{"formula": "oxalic acid cleavage of the Mo-O bond in MoO₂(OH)-OMoO₂OH, a cluster model of MoO₃, in aqueous solution", "case": "microsolvated by 3 extra waters, 1 mol/L etchant, metal binds the entering ligand first", "xc": "ωB97M-V/SMD//B3LYP-D4", "remark": "this method missed its lab check; no saddle was found, so a constrained structure stands in for it; includes the metal's uptake of water; the metal may hold too few waters; forms with a further bridge, which can be much lower, were left out", "free energy of the second transition state (formation of the Mo–O bond) relative to the isolated reactants at 25 °C [kJ mol⁻¹]": 19.8}
{"formula": "GaP", "case": "gallium-site tantalum (Ta_{Ga}), lowest-energy configuration for each charge state", "xc": "r²SCAN", "remark": "not checked against measurements", "donor level (+/0) above E_v [eV]": 0.54, "linear pressure coefficient of ε(+1/0) − E_VBM [meV/GPa]": -9, "pressure coefficient of the (+1/0) transition level relative to the conduction band, as depth below the CBM [meV/GPa]": -10}
{"formula": "m-ZrO₂", "case": "oxygen-site fluorine next to zirconium-site strontium (F_{O}–Sr_{Zr}), charge 0, spin 1/2, on the O site with 3 Zr at a mean 2.09 Å, about C1 symmetry, nucleus: F with 2 Zr at 2.09 to 2.23 Å and 1 Sr at 2.30 Å, part of the defect, 3.1 Å from the atom with the most spin", "xc": "HSE", "remark": "this charge is never the stable one", "atomic spin population (Voronoi partitioning) [electrons]": 0.000}
{"formula": "monoclinic HfO₂", "case": "hafnium-site silicon next to hafnium-site silicon (Si_{Hf}–Si_{Hf}), charge +1, spin 1/2, about C1 symmetry, nucleus: O with 1 Si at 1.75 Å and 2 Hf at 2.27 to 2.59 Å, with the most spin", "xc": "HSE", "a_iso(¹⁷O) [MHz]": -58.5, "anisotropic ¹⁷O hyperfine coupling constant b (A∥ = a + 2b) [MHz]": -83.9, "quadrupolar coupling constant χ of oxygen-17 [MHz]": 7.95, "quadrupolar asymmetry parameter η_Q": 0.72, "atomic spin population (Voronoi partitioning) [electrons]": 0.515, "N_s↑ − N_s↓ in the atom's PAW sphere [electrons]": 0.011}
{"formula": "reaction Mo(PhEt)2* → Mo(cyclo[C(CHCH3)CHCHCHCHCH])(PhEt)* + H* on Mo(110) precovered with 9.1 CO per nm²", "case": "1.75 nm² cell, PhEt: ethylbenzene", "xc": "optB88-vdW//rev-vdW-DF2", "remark": "the same calculation in rev-vdW-DF2 missed its lab check on clean surfaces' barriers; any barrier to entering the layer is left out", "apparent activation energy relative to the gas-phase reactant [eV]": -1.33}
{"formula": "hydroxyl-terminated α-Al₂O₃(0001), 15.3 bridging OH per nm²", "case": "reaction OH* + aniline → NHPh* + H2O (surface group's replacement), surface cell area 1.37 nm²", "xc": "HSE06-D3(BJ)//r2SCAN+rVV10", "remark": "not checked against measurements; a higher saddle may lie on the way; a lower path may exist; the path ends above the lowest product, and the step's own rise may be far lower; the product isn't quite the equation's", "energetic span δE, max(E_j − E_i) with state j after state i, desorption included [eV]": 3.37}
{"formula": "Cl on O's site in amorphous In-Ga-Zn oxide (In:Ga:Zn = 1:1:2)", "case": "at an O site originally bonded to Zn at 1.94 Å, Zn at 2.00 Å, In at 2.12 Å, Ga at 2.14 Å", "xc": "HSE", "remark": "a learned potential made the glass; not checked against measurements; one site in one model; one of its charges may have a lower form; includes a lasting rearrangement of the glass", "transition level (+/−) below E_c [eV]": -0.91}
{"formula": "silicon–carbon bond rupture by HF together with a second HF in water for the Si(OSiH₃)(OH)₂–CH₃ cluster representing a low-k organosilicate", "case": "3 further explicit waters, etchant at 1 mol/L, its parts already together, a second alternative to the lowest path found, dissociative path", "xc": "ωB97M-V/C-PCM//B3LYP-D4", "remark": "this method missed its lab check; rough, as a constrained structure stands in for a saddle", "Gibbs energy of activation at 25 °C taken as the largest increase from the reactants or any preceding minimum [kJ mol⁻¹]": 179.5}